Q: What does PBE+D3(BJ) give for monoclinic indium gallium aluminum oxide In2GaAlO6 (Cm)?
A: The formation enthalpy is -1.89 eV per atom.